First-principles data

An O atom (bonded to 1 In, 1 Ga and 1 Zn at 1.96 to 2.03 Å) in amorphous InGaZnO4 of low density (5.24 g/cm³) (defect-free, quenched sample 2) was studied in DFT-r2SCAN (remark: such values missed their lab check; a learned potential made the glass), where its quadrupole coupling C_Q of ¹⁷O equals -3.78 MHz and its field-gradient asymmetry η equals 0.47.